| Crystal | Space group | Functional | Result |
|---|---|---|---|
| Tl2BiAuCl6 | P1 | r²SCAN+rVV10 | magnitude of e²qQ/h at the Au site 453 MHz; highest pure quadrupole resonance frequency of gold 228 MHz |
| InHgCsBr₄ | C2/m | r²SCAN+rVV10 | magnitude of e²qQ/h at the Hg site 28.4 MHz; highest pure quadrupole resonance frequency of mercury 15.9 MHz |